Computed values

sodium copper oxide NaCu$_3$O$_2$ (space group R$\bar{3}$m), pressurized to 2.5 GPa / PBEsol / atomic volume: 13.9 A^3/atom
sodium osmium calcium oxide NaOsCa$_2$O$_6$ (space group Fm$\bar{3}$m) / MACE-MPA-0 (machine-learned potential) / lowest zone-center optical phonon frequency (negative if imaginary): -229.6 cm^-1